First-principles data

Compound	Space group	Theory	g(EF) [per eV per atom]
V₂Zn₂Ga	Cmcm	r2SCAN	0.38
ZrRhZn₂	Pmmn	r2SCAN	0.40